Simulation summary

We ran B2GP-PLYP-D3(BJ)//ωB97X-D3(BJ) on the gas-phase dissociative ionization e⁻ + MoCpMe(CO)3 → MoMe(CO)3⁺ + Cp + 2 e⁻ (remark: not checked against measurements) and found that its thermochemical threshold energy at 0 K is 11.78 eV.

We ran scalar-relativistic LDA on an isolated Li⁰–Kr⁰ atom pair (lowest-energy state found, with respect to the isolated atoms) (remark: not checked against measurements) and found that its interaction energy (1.4 Å apart) is 7.409 eV, its interaction energy (1.5 Å apart) is 4.983 eV, its interaction energy (1.6 Å apart) is 3.325 eV, its interaction energy (1.8 Å apart) is 1.450 eV, its interaction energy (2 Å apart) is 0.616 eV and its interaction energy (2.2 Å apart) is 0.256 eV.